compound, symmetry, system, method, remark, formation energy [eV atom⁻¹], observed
Hg₈Cd₂S₈TeSe, "Pm, No. 6", -, DFT (PBEsol), -, -0.25, -
Zn2SiGeP4, I-4, -, DFT (LDA), -, -0.28, -
Heusler InCu₂Lu, "Fm3̄m, No. 225", -, DFT (PBE), -, -0.32, -
GaScGeSiO₇, "P1, No. 1", -, rSCAN, doubtful: it includes the strain energy of another functional's geometry, -2.70, -
GeBi₂Te₄, "R3̄m, No. 166", -, rev-vdW-DF2, -, -0.19, formation enthalpy -114 kJ/mol
Nb3Co3Ni5, Cm, -, DFT (r2SCAN), doubtful: it includes the strain energy of another functional's geometry, -0.13, -
Mg4Cd3O7, C2/m, -, DFT (r2SCAN), -, -2.15, -
ordered PdTe₀.₅S₁.₅, "P2₁, No. 4", -, DFT (r2SCAN), doubtful: it includes the strain energy of another functional's geometry, -0.19, -
In₃ScO₆, "R3, No. 146", -, WC, -, -2.11, -
TlI, Fm-3m, -, PET-MAD-S 1.6 (machine-learned potential), -, -0.89, TlI (Cmcm): formation enthalpy -123.8 kJ/mol (298 K)
MnFe2Pd2Ni7, Pm, -, DFT (PBE), -, -0.09, -
BAlN₂, "Pmn2₁, No. 31", -, PET-OMat-S (machine-learned potential), -, -1.07, -
γ-brass Zn₁₁Ir₂, -, -, PW91, doubtful: it includes the strain energy of another functional's geometry, -0.17, -
WTaSe₄, "C2/m, No. 12", "atomically thin sheet, 1 layer thick", SevenNet-0 (machine-learned potential), doubtful: it includes the strain energy of another functional's geometry, -0.73, -
WMoSe4, Pm, "sheet, 1 layer", DFT (LDA), doubtful: it includes the strain energy of another functional's geometry, -0.62, -
Al₂GaInO₆, "Cm, No. 8", -, DFT (PBEsol), -, -2.41, -